First-principles data

| Formula | Symmetry | Case | Method | Remark | Result |
|---|---|---|---|---|---|
| Au2SrTe2 | I4/mmm, #139 | - | vdW-DF3-opt2 | - | DOS within ~0.2 eV of EF 0.175 states/eV per atom |
| Ag2Cd2CaBa | P-3m1, #164 | - | r²SCAN | - | DOS within ~0.2 eV of EF 0.607 states/eV per atom; isotropically averaged Drude plasma energy 4.417 eV; free-carrier plasma energy in the ab plane 5.029 eV; directionally averaged resistivity–mean free path product 16.18 10⁻¹⁶ Ω m²; ρ0λ within the basal plane 13.09 10⁻¹⁶ Ω m²; ρ × λ parallel to the c axis 30.59 10⁻¹⁶ Ω m² |
| Sc4S | R-3m, #166 | P = 1 GPa | HSE | - | DOS within ~0.2 eV of EF 0.947 states/eV per atom |
| BiCd6Ba2Sb | Amm2, #38 | - | HISS | - | DOS within ~0.2 eV of EF 0.186 states/eV per atom |
| Ta2GaC MAX phase | P63/mmc | - | r²SCAN+rVV10 | - | DOS within ~0.2 eV of EF 0.350 states/eV per atom |
| Al3Ir2Y | P6/mmm, #191 | - | LDA (VWN) | - | DOS within ~0.2 eV of EF 0.552 states/eV per atom |
| Ir3V | P63/mmc, #194 | - | r²SCAN+SOC | doubtful | DOS within ~0.2 eV of EF 0.365 states/eV per atom |
| W7Ti2 | P-3m1, #164 | - | HSE | - | DOS within ~0.2 eV of EF 0.578 states/eV per atom |